NbTiW4CN5 (space group Pm)
functional: r2SCAN
ρ_calc: 13.00 g/cc
average distance from each atom to its closest neighbor: 2.164 Å
unit-cell edge length a: 5.000 Å
b: 2.887 Å
unit-cell edge length c: 8.475 Å
lattice angle β of the conventional cell: 90.05 deg

SnSi3O8 (space group Immm), -2.25% uniaxial deformation along [100]
functional: HSE06@PBE
calculated band gap E_g: 5.96 eV

yttrium sesquiselenide (Y2Se3) (space group R-3)
functional: PBEsol
mean atomic volume: 28.8 Å³/atom

Sr2CdZnO2Se2 (space group P3m1), cell parameters taken from Sr2CdZnO2S2
functional: SCAN+rVV10
calculated min. direct gap: 2.204 eV

Sn3SeTe2 (space group P-3m1)
functional: BLYP
ΔE_f: -0.35 eV atom⁻¹

WNi7 (space group Fm-3m), +1.6% uniaxial deformation along [111]
functional: r2SCAN
N(E) within ~0.2 eV of E_F: 0.843 states/eV per atom
degree of spin polarisation around E_F: -43.57 %

Cr3Ni (space group Pm-3n), -0.5% (001) biaxial strain
functional: PET-OMat-S (machine-learned potential)
mean atomic volume: 11.2 Å³/atom

Mg6CuGa (space group Amm2), +0.75% shear deformation between [100] and [010]
functional: LDA
remark: doubtful: the k-mesh, or the interpolation on it, may be too coarse
N(E) within ~0.2 eV of E_F: 0.286 states/eV per atom